At the HSE06 level, NbZrI5 in P-1 shows a computed band gap of 1.45 eV. According to r2SCAN, LaLiAs2 in P21/m has a net magnetic moment of 0.00 μB per atom.